Calculated properties

Q: What does linear response in r²SCAN give for CaGaN in P4/nmm?
A: The λ$_e$-ph is 0.29.

Task: estimate the Boltzmann equation in r²SCAN, with K's mass set to 4 result for KSi$_3$As$_3$ in Pbam, orthorhombic (temperature: 300, grain: 50, mass of: K, mass: 4.0).
Answer: coherence fraction κ$_C$/(κ$_P$ + κ$_C$) at 300 K from r2SCAN BTE calculations with one element's mass modified 1.72 %, Γ$_{4ph}$/Γ$_{total}$ of heat-carrying phonons at 300 K (r2SCAN, BTE, mass of one element changed) 7.5 %, κ-weighted median phonon MFP at 300 K with mass substitution on one element (Boltzmann transport, r2SCAN meta-GGA) 50.2 nm, lattice thermal conductivity along the a axis at 300 K from the Boltzmann transport equation in r2SCAN with the atomic mass of one element changed 3.38 W/(m K), b-direction κ$_{ph}$ at 300 K from the Peierls–Boltzmann equation at the r²SCAN level, with one element assigned a different atomic mass 0.98 W/(m K) and κ$_{ph}$ ∥ c (300 K, phonon BTE, DFT-r2SCAN, modified mass for one element) 16.83 W/(m K)

Task: estimate the DFT (r2SCAN) result for LiCu$_2$Se$_2$ in P$\bar{4}$m2, tetragonal.
Answer: shear modulus μ 11 GPa and E-modulus 31 GPa

Q: What does DFT (r2SCAN) give for a (102)-oriented CuBS$_2$ surface in I$\bar{4}$2d, tetragonal?
A: The γ$_{surf}$ is 0.46 J/m^2.

Q: What does r²SCAN+rVV10 give for Sn$_2$O$_3$ in R$\bar{3}$, rhombohedral?
A: The atomic volume is 16.8 Å^3/atom.

Task: estimate the r²SCAN+rVV10 result for Hf4PdC3 in R-3m.
Answer: shear modulus μ 109 GPa and E-modulus 277 GPa

Task: estimate the DFT (r2SCAN) result for a (111)-oriented Nb$_2$C surface in Pbcn, orthorhombic.
Answer: workfunction 3.46 eV

Task: estimate the hybrid DFT (HSE06) result for FeAl2Se4 in P-3m1.
Answer: theoretical direct gap E$_g$^dir 2.15 eV

Task: estimate the DFT (r2SCAN) result for a (001)-oriented modified spinel Mg$_2$SiO$_4$ surface.
Answer: γ$_{surf}$ 1.53 J/m^2

Task: estimate the r²SCAN+rVV10 result for RaAg$_2$GeS$_4$ in I$\bar{4}$2m, tetragonal.
Answer: ρ$_{calc}$ 5.55 g cm⁻³, energy relative to competing phases -26 meV atom⁻¹ and atomisation energy per atom 3.94 eV atom⁻¹

Q: What does r²SCAN's bands fitted to HSE06's (with spin-orbit coupling) give for Bi$_3$ScS$_6$ in P2$_1$/m, monoclinic (temperature: 600, bands: hse06, carriers: holes, doping: 19)?
A: The bandgap of the input band structure (HSE06 with SOC) is 1.17 eV.

Q: What does PBE0 give for Hf7SiO16 in P1?
A: The static dielectric constant ε$_0$ is 18.5.

Q: What does r²SCAN+DMFT at 600 K with a fixed double counting, paramagnetic, from the conductivity under 0.5 eV give for Mn$_6$Si$_2$B in P$\bar{6}$2m, hexagonal?
A: The ħω_p (DMFT, σ(ω) integrated from 0 to 0.5 eV) is 3.81 eV.

Task: estimate the DFT (r2SCAN) result for Ba$_8$In$_8$O$_{19}$ in Cm, monoclinic.
Answer: lattice thermal conductivity κ$_a$ at 300 K from r2SCAN BTE calculations 1.96 W/(m K), κ$_{ph}$(300 K) parallel to b from the Peierls–Boltzmann equation at the r²SCAN level 1.69 W/(m K), c-axis κ$_{lat}$ at 300 K from first-principles Boltzmann transport (r²SCAN) 2.05 W/(m K), phonon mean free path at which the normalized cumulative κ$_L$ reaches 0.5 (BTE with r2SCAN, T = 300 K) 37.5 nm, average LTC at 300 K excluding isotope scattering, from r2SCAN Boltzmann transport calculations 1.90 W/(m K) and four-phonon contribution to the total scattering rate of heat-carrying phonons at 300 K (BTE, r2SCAN) 9.2 %

Q: What does r²SCAN, from the optical spectrum give for ZrSn2 in Fddd?
A: The intraband plasma frequency is 4.75 eV.

Q: What does Boltzmann equation in r²SCAN+rVV10 give for As$_2$TeSe$_2$ in C2/m, monoclinic?
A: The off-diagonal share of the lattice thermal conductivity at 300 K from r2SCAN Boltzmann transport is 11.69 %, the ratio of maximum to minimum directional lattice thermal conductivity at 300 K from the Boltzmann transport equation with the r2SCAN functional is 5.06, the r2SCAN BTE phonon thermal conductivity κ$_{ph}$ in the direction of poorest heat conduction at 300 K is 0.54 W/(m K), the mean relative phonon linewidth at 300 K (BTE, r2SCAN) is 5.06 % and the isotropic average of the lattice thermal conductivity tensor at 300 K (Boltzmann transport, r2SCAN meta-GGA) is 1.38 W/(m K).

Q: What does HSE06 with independent particles give for Ga3AlSe4 in P63mc?
A: The independent-particle optical dielectric constant from the HSE06 band structure is 6.53 and the linear absorption coefficient at a wavelength of 193 nm from HSE06 hybrid-functional bands is 150.41 per μm.

Task: estimate the r²SCAN+rVV10 result for GaAl4Sb5 in R3m.
Answer: shear modulus μ 33 GPa and E-modulus 82 GPa

Task: estimate the hybrid DFT (HSE06) result for CdZn3S4 in Pmn21.
Answer: formation energy -0.92 eV atom⁻¹

Q: What does anisotropic Eliashberg theory in r²SCAN give for ZrRhSi in Pnma, orthorhombic (spin-orbit: if heavy)?
A: The superconducting transition temperature from anisotropic Eliashberg theory in r2SCAN, including any correction for spin-orbit coupling is 2.9 K.

Task: estimate the DFT (r2SCAN) result for the (100) surface of DyNiBi in F-43m (no spin) (remark: may be polar).
Answer: γ$_{surf}$ 1.24 J/m^2

Q: What does DFT (r2SCAN) give for RbLa$_2$CuS$_4$ in Cmcm, orthorhombic?
A: The LTC in the direction of easiest heat flow at 300 K from the phonon Boltzmann equation at the r2SCAN level is 2.15 W/(m K).

Q: What does DFT (r2SCAN) give for Pd$_9$ZnSb$_2$ in P4/mmm, tetragonal?
A: The shear modulus μ is 54 GPa and the E-modulus is 146 GPa.

Task: estimate the Boltzmann equation in PET-OMat, on a structure that the potential relaxed and DFT didn't result for Ce5Nb2O12 in C2/m (temperature: 300).
Answer: MLIP-predicted mean relative line width of the phonon modes at 300 K from the Peierls-Boltzmann equation 2.46 %, wave-like tunneling fraction of κ$_L$ at 300 K from the Boltzmann transport equation with a machine learning potential 9.51 %, relative contribution of four-phonon processes to the scattering of heat-carrying modes at 300 K, from the Boltzmann transport equation with a machine-learned potential 4.0 % and Λ at κ$_{cum}$/κ$_L$ = 0.5 (MLP-based phonon BTE, 300 K) 35.4 nm